First-principles data

Cd<sub>2</sub>HgZnS<sub>3</sub>Se (No. 6) by DFT (r2SCAN) => E<sub>f</sub> -0.68 eV atom⁻¹
TaZr<sub>2</sub>Mn (No. 71) by DFT-PBEsol (remark: without LO-TO splitting) => highest Γ-point phonon frequency 253 cm-1